First-principles data

amorphous 56.5Ta$_2$O$_5$·17.6Al$_2$O$_3$·11.1Nb$_2$O$_5$·14.8SiO$_2$ / r2SCAN+rVV10 (remark: a learned potential made the glass) / specific heat capacity in the harmonic approximation at 500 K 0.426 kJ/(kg K) / specific heat capacity in the harmonic approximation at 600 K 0.444 kJ/(kg K)
amorphous Sn$_{15}$Ge$_{50}$Sb$_5$Te$_{30}$ / r2SCAN+rVV10 (remark: a learned potential made the glass) / specific heat capacity in the harmonic approximation at 100 K 0.189 kJ/(kg K) / specific heat capacity in the harmonic approximation at 150 K 0.219 kJ/(kg K) / specific heat capacity in the harmonic approximation at 200 K 0.232 kJ/(kg K) / specific heat capacity in the harmonic approximation at 250 K 0.239 kJ/(kg K) / specific heat capacity in the harmonic approximation at 300 K 0.243 kJ/(kg K) / specific heat capacity in the harmonic approximation at 400 K 0.248 kJ/(kg K)
amorphous As49Te40Se11 / r2SCAN+rVV10 (remark: a learned potential made the glass) / specific heat capacity in the harmonic approximation at 500 K 0.255 kJ/(kg K) / specific heat capacity in the harmonic approximation at 600 K 0.256 kJ/(kg K)
amorphous B$_{78}$H$_{22}$ (density 1.967 g/cm³) / r2SCAN+rVV10 (remark: a learned potential made the glass; the alloy has partly unmixed) / specific heat capacity in the harmonic approximation at 500 K 1.92 kJ/(kg K) / specific heat capacity in the harmonic approximation at 600 K 2.12 kJ/(kg K)
amorphous As$_{39}$Se$_{61}$ / r2SCAN+rVV10 (remark: a learned potential made the glass) / specific heat capacity in the harmonic approximation at 100 K 0.226 kJ/(kg K) / specific heat capacity in the harmonic approximation at 150 K 0.269 kJ/(kg K) / specific heat capacity in the harmonic approximation at 200 K 0.289 kJ/(kg K) / specific heat capacity in the harmonic approximation at 250 K 0.300 kJ/(kg K) / specific heat capacity in the harmonic approximation at 300 K 0.306 kJ/(kg K) / specific heat capacity in the harmonic approximation at 400 K 0.313 kJ/(kg K)
amorphous Al$_{0.61}$Si$_{0.21}$La$_{0.18}$O$_{0.803}$N$_{0.535}$ / r2SCAN+rVV10 (remark: a learned potential made the glass) / specific heat capacity in the harmonic approximation at 500 K 0.719 kJ/(kg K) / specific heat capacity in the harmonic approximation at 600 K 0.757 kJ/(kg K)
amorphous Sn$_5$Sb$_{17}$Se$_{78}$ / r2SCAN+rVV10 (remark: a learned potential made the glass) / specific heat capacity in the harmonic approximation at 500 K 0.279 kJ/(kg K) / specific heat capacity in the harmonic approximation at 600 K 0.280 kJ/(kg K)
amorphous Sn$_5$Ge$_{26}$Se$_{69}$ / r2SCAN+rVV10 (remark: a learned potential made the glass) / specific heat capacity in the harmonic approximation at 500 K 0.308 kJ/(kg K) / specific heat capacity in the harmonic approximation at 600 K 0.310 kJ/(kg K)
amorphous Si$_{72}$N$_5$H$_{23}$ (density 2.195 g/cm³) / r2SCAN+rVV10 (remark: a learned potential made the glass) / specific heat capacity in the harmonic approximation at 100 K 0.302 kJ/(kg K) / specific heat capacity in the harmonic approximation at 150 K 0.475 kJ/(kg K) / specific heat capacity in the harmonic approximation at 200 K 0.615 kJ/(kg K) / specific heat capacity in the harmonic approximation at 250 K 0.722 kJ/(kg K) / specific heat capacity in the harmonic approximation at 300 K 0.800 kJ/(kg K) / specific heat capacity in the harmonic approximation at 400 K 0.904 kJ/(kg K)
amorphous Fe$_{42}$Co$_{25}$B$_{33}$ / DFT (r2SCAN) (remark: a learned potential made the glass) / specific heat capacity in the harmonic approximation at 100 K 0.222 kJ/(kg K) / specific heat capacity in the harmonic approximation at 150 K 0.331 kJ/(kg K) / specific heat capacity in the harmonic approximation at 200 K 0.404 kJ/(kg K) / specific heat capacity in the harmonic approximation at 250 K 0.454 kJ/(kg K) / specific heat capacity in the harmonic approximation at 300 K 0.488 kJ/(kg K) / specific heat capacity in the harmonic approximation at 400 K 0.529 kJ/(kg K)
amorphous Si78P12La10 oxide / r2SCAN+rVV10 (remark: a learned potential made the glass) / specific heat capacity in the harmonic approximation at 500 K 0.830 kJ/(kg K) / specific heat capacity in the harmonic approximation at 600 K 0.883 kJ/(kg K)
amorphous Ni$_{63}$Ir$_{28}$P$_9$ / DFT (r2SCAN) (remark: a learned potential made the glass; some cells are partly ordered) / specific heat capacity in the harmonic approximation at 500 K 0.259 kJ/(kg K) / specific heat capacity in the harmonic approximation at 600 K 0.261 kJ/(kg K)
amorphous Ga$_{18}$Se$_{33}$S$_{49}$ / r2SCAN+rVV10 (remark: a learned potential made the glass) / specific heat capacity in the harmonic approximation at 100 K 0.270 kJ/(kg K) / specific heat capacity in the harmonic approximation at 150 K 0.339 kJ/(kg K) / specific heat capacity in the harmonic approximation at 200 K 0.379 kJ/(kg K) / specific heat capacity in the harmonic approximation at 250 K 0.403 kJ/(kg K) / specific heat capacity in the harmonic approximation at 300 K 0.418 kJ/(kg K) / specific heat capacity in the harmonic approximation at 400 K 0.435 kJ/(kg K)
amorphous Ge$_{42}$As$_7$Te$_{29}$Se$_{22}$ / r2SCAN+rVV10 (remark: a learned potential made the glass) / specific heat capacity in the harmonic approximation at 500 K 0.273 kJ/(kg K) / specific heat capacity in the harmonic approximation at 600 K 0.274 kJ/(kg K)
amorphous Si54Na30Al16 oxide / r2SCAN+rVV10 (remark: a learned potential made the glass) / specific heat capacity in the harmonic approximation at 500 K 1.01 kJ/(kg K) / specific heat capacity in the harmonic approximation at 600 K 1.06 kJ/(kg K)
amorphous Fe61Ta20Cr19 / DFT (r2SCAN) (remark: a learned potential made the glass; some cells are partly ordered) / specific heat capacity in the harmonic approximation at 500 K 0.303 kJ/(kg K) / specific heat capacity in the harmonic approximation at 600 K 0.306 kJ/(kg K)
amorphous Ge$_{15}$As$_{27}$Te$_{15}$Se$_{43}$ / r2SCAN+rVV10 (remark: a learned potential made the glass) / specific heat capacity in the harmonic approximation at 100 K 0.207 kJ/(kg K) / specific heat capacity in the harmonic approximation at 150 K 0.246 kJ/(kg K) / specific heat capacity in the harmonic approximation at 200 K 0.265 kJ/(kg K) / specific heat capacity in the harmonic approximation at 250 K 0.275 kJ/(kg K) / specific heat capacity in the harmonic approximation at 300 K 0.281 kJ/(kg K) / specific heat capacity in the harmonic approximation at 400 K 0.288 kJ/(kg K)
amorphous 47.5ZrO$_2$·13Al$_2$O$_3$·20.3HfO$_2$·19.2SiO$_2$ / r2SCAN+rVV10 (remark: a learned potential made the glass) / specific heat capacity in the harmonic approximation at 100 K 0.166 kJ/(kg K) / specific heat capacity in the harmonic approximation at 150 K 0.264 kJ/(kg K) / specific heat capacity in the harmonic approximation at 200 K 0.345 kJ/(kg K) / specific heat capacity in the harmonic approximation at 250 K 0.407 kJ/(kg K) / specific heat capacity in the harmonic approximation at 300 K 0.455 kJ/(kg K) / specific heat capacity in the harmonic approximation at 400 K 0.519 kJ/(kg K)
amorphous Co$_{82}$Zr$_7$B$_6$P$_5$ / DFT (r2SCAN) (remark: a learned potential made the glass; some cells are partly ordered) / specific heat capacity in the harmonic approximation at 500 K 0.422 kJ/(kg K) / specific heat capacity in the harmonic approximation at 600 K 0.427 kJ/(kg K)
amorphous 92.5HfO$_2$·7.5La$_2$O$_3$ / r2SCAN+rVV10 (remark: a learned potential made the glass) / specific heat capacity in the harmonic approximation at 500 K 0.322 kJ/(kg K) / specific heat capacity in the harmonic approximation at 600 K 0.332 kJ/(kg K)
amorphous Zr$_{65}$Au$_{13}$Ni$_{12}$Si$_{10}$ / DFT (r2SCAN) (remark: a learned potential made the glass) / specific heat capacity in the harmonic approximation at 500 K 0.258 kJ/(kg K) / specific heat capacity in the harmonic approximation at 600 K 0.260 kJ/(kg K)
amorphous Si$_{0.62}$Al$_{0.27}$Ca$_{0.11}$O$_{0.933}$N$_{0.548}$ / r2SCAN+rVV10 (remark: a learned potential made the glass) / specific heat capacity in the harmonic approximation at 500 K 0.957 kJ/(kg K) / specific heat capacity in the harmonic approximation at 600 K 1.02 kJ/(kg K)
amorphous Hf60Al20Zr14Si6 oxide / r2SCAN+rVV10 (remark: a learned potential made the glass) / specific heat capacity in the harmonic approximation at 100 K 0.131 kJ/(kg K) / specific heat capacity in the harmonic approximation at 150 K 0.201 kJ/(kg K) / specific heat capacity in the harmonic approximation at 200 K 0.258 kJ/(kg K) / specific heat capacity in the harmonic approximation at 250 K 0.301 kJ/(kg K) / specific heat capacity in the harmonic approximation at 300 K 0.334 kJ/(kg K) / specific heat capacity in the harmonic approximation at 400 K 0.378 kJ/(kg K)
amorphous Si$_{23}$As$_{18}$Te$_{18}$Se$_{41}$ / r2SCAN+rVV10 (remark: a learned potential made the glass) / specific heat capacity in the harmonic approximation at 500 K 0.320 kJ/(kg K) / specific heat capacity in the harmonic approximation at 600 K 0.323 kJ/(kg K)